| Formula | Space group | Method | Remark | Result |
|---|---|---|---|---|
| HfSnS$_{2}$Se$_{2}$ | Pm, #6 | MACE-MPA-0 (machine-learned potential) | doubtful: it includes the strain energy of another functional's geometry | E$_{f}$ -0.9 eV per atom |
| TaWMo$_{2}$S$_{8}$ | P$\bar{6}$m2, #187 | LDA | doubtful: it includes the strain energy of another functional's geometry | E$_{f}$ -1.1 eV per atom |
| NiMo | P4/mmm, #123 | PBE | - | mass per unit volume 9.738 g/cm^3; mean NN distance 2.634 angstrom; lattice parameter along the a axis 2.634 angstrom; lattice parameter c 3.800 angstrom; average nearest-neighbor distance at the 8-coordinate Ni site 2.648 angstrom |
| WTaGe$_{2}$Si$_{2}$ | P4mm, #99 | PBE | - | electronic density of states near the Fermi level (within about 0.2 eV) 0.251 states/eV per atom; intraband plasma frequency ω$_{p}$ (isotropic average) 3.824 eV; intraband plasma frequency ω$_{p}$ (E ∥ ab) 4.396 eV; ħω_p,c 2.285 eV; direction-averaged ρλ 21.83 10⁻¹⁶ Ω m²; resistivity–mean free path product in the basal plane 16.63 10⁻¹⁶ Ω m² |